DFT results

AuInSe2 (R-3m); LDA; N(E) within ~0.2 eV of E_F 0.128 states/eV per atom
cubic ZnPdRhAl (#216); HSE06; N(E) within ~0.2 eV of E_F 0.283 states/eV per atom; mean Fermi speed 7.237 10⁵ m/s
tetragonal Zn2ZrCd (#123), constrained to the MgZrZn2 lattice; PBEsol; N(E) within ~0.2 eV of E_F 0.427 states/eV per atom; mean Fermi speed 6.196 10⁵ m/s; orientationally averaged unscreened plasma frequency 5.327 eV; ω_p (basal plane) 5.349 eV; intraband plasma frequency ω_p (E ∥ c) 5.283 eV; direction-averaged resistivity scaling figure of merit (ρ_0λ) 12.08 10⁻¹⁶ Ω m²
tetragonal SnNbY (#129); r²SCAN; N(E) within ~0.2 eV of E_F 1.026 states/eV per atom; orientationally averaged unscreened plasma frequency 3.011 eV; ω_p (basal plane) 3.231 eV; intraband plasma frequency ω_p (E ∥ c) 2.513 eV; direction-averaged resistivity scaling figure of merit (ρ_0λ) 16.05 10⁻¹⁶ Ω m²; in-plane ρ_0 × λ (⊥ c) 14.23 10⁻¹⁶ Ω m²
tetragonal Ti3TaC2N2 (#123), constrained to the HfTi3C2N2 lattice; MN15-L; N(E) within ~0.2 eV of E_F 0.334 states/eV per atom
trigonal In4NP2Sb (#156); HSE06; N(E) within ~0.2 eV of E_F 0.093 states/eV per atom; arithmetic mean of the Voigt and Reuss shear moduli 27.70 GPa; Hill-averaged Young's modulus 72.94 GPa; c11 99.60 GPa; c12 48.51 GPa; c13 42.22 GPa
MoSi2-type ZnTi2; LDA; N(E) within ~0.2 eV of E_F 1.006 states/eV per atom; mean Fermi speed 2.698 10⁵ m/s
hexagonal Sc2SbBi (#194), ε_biax = +0.5% in the (0001) plane; r²SCAN; N(E) within ~0.2 eV of E_F 0.185 states/eV per atom; strain energy per atom 0.428 meV per atom; ⟨σ_∥⟩ (tension positive) 0.525 GPa
MnP-type PtGe; vdW-DF2; N(E) within ~0.2 eV of E_F 0.361 states/eV per atom
Ba2MgIn3 (Cm), -0.75% biaxial strain in the (001) plane; HISS; N(E) within ~0.2 eV of E_F 0.395 states/eV per atom; strain energy per atom 0.885 meV per atom; ⟨σ_∥⟩ (tension positive) -0.594 GPa
tetragonal Pt2Ta (#139); mTASK; N(E) within ~0.2 eV of E_F 0.338 states/eV per atom; mean Fermi speed 6.164 10⁵ m/s
trigonal MoRbSeO6 (#149), +1% [11-20] uniaxial strain; OFR2; N(E) within ~0.2 eV of E_F 0.193 states/eV per atom; strain energy per atom -0.110 meV per atom; uniaxial stress (tension positive) 1.040 GPa
orthorhombic HfZr2N3 (#71); vdW-DF-C09; N(E) within ~0.2 eV of E_F 0.314 states/eV per atom
monoclinic Sn2Au2Ba (#11); HSE06 (remark: doubtful); N(E) within ~0.2 eV of E_F 0.425 states/eV per atom
orthorhombic Pd2La2Ge (#71); OFR2; N(E) within ~0.2 eV of E_F 0.352 states/eV per atom
monoclinic InPdPt (#12), [010], [001] shear strain component = +1.8%; HISS; N(E) within ~0.2 eV of E_F 0.224 states/eV per atom; strain energy per atom 1.173 meV per atom; shear stress 1.263 GPa
tetragonal RhPtMo2 (#139); LDA; N(E) within ~0.2 eV of E_F 0.727 states/eV per atom; mean Fermi speed 5.048 10⁵ m/s
hexagonal GaV2C (#194), ε_biax = -1.5% in the (0001) plane; r²SCAN; N(E) within ~0.2 eV of E_F 0.559 states/eV per atom; strain energy per atom 5.644 meV per atom; ⟨σ_∥⟩ (tension positive) -5.256 GPa
Ag2ZnGeTe4 (I-42m); r²SCAN+SOC; N(E) within ~0.2 eV of E_F 0.064 states/eV per atom
cubic AuBe2 (#227), constrained to the Be2Cu lattice; LDA; N(E) within ~0.2 eV of E_F 0.104 states/eV per atom
tetragonal SnCu2Au2 (#107); HSE06; N(E) within ~0.2 eV of E_F 0.211 states/eV per atom
tetragonal CuRh5 (#123), under 16 GPa pressure; r²SCAN; N(E) within ~0.2 eV of E_F 1.159 states/eV per atom
L12 Al3Ti, ε_biax = +1% in the (001) plane; LAK; N(E) within ~0.2 eV of E_F 0.552 states/eV per atom; mean Fermi speed 5.435 10⁵ m/s; strain energy per atom 3.489 meV per atom; ⟨σ_∥⟩ (tension positive) 2.567 GPa
tetragonal AuRu2Sc3 (#123); vdW-DF3-opt1; N(E) within ~0.2 eV of E_F 0.424 states/eV per atom
trigonal SnHfS2Te2 (#156); HSE06+D3(BJ); N(E) within ~0.2 eV of E_F 0.117 states/eV per atom; arithmetic mean of the Voigt and Reuss shear moduli 19.32 GPa; Hill-averaged Young's modulus 49.55 GPa; c11 97.27 GPa; c12 33.00 GPa; c13 15.95 GPa
trigonal Al3BN2Sb2 (#156); rMS-RPBEl; N(E) within ~0.2 eV of E_F 0.189 states/eV per atom
orthorhombic PbSn3Rh2 (#42); WC; N(E) within ~0.2 eV of E_F 0.436 states/eV per atom
tetragonal PbSiAs2 (#122); PBEsol; N(E) within ~0.2 eV of E_F 0.044 states/eV per atom
monoclinic HgCu2GeTe2SSe (#8), +1.2% [001] uniaxial strain; r²SCAN; N(E) within ~0.2 eV of E_F 0.066 states/eV per atom; strain energy per atom 0.740 meV per atom; uniaxial stress (tension positive) 0.793 GPa
tetragonal MoBaN2 (#129), constrained to the BaSnN2 lattice; MS-B86bl; N(E) within ~0.2 eV of E_F 0.979 states/eV per atom
Y3AlN (Pm-3m), on the lattice of Sc3AlN; OFR2; N(E) within ~0.2 eV of E_F 0.295 states/eV per atom
tetragonal Ni2YSi2 (#139); r²SCAN; N(E) within ~0.2 eV of E_F 0.585 states/eV per atom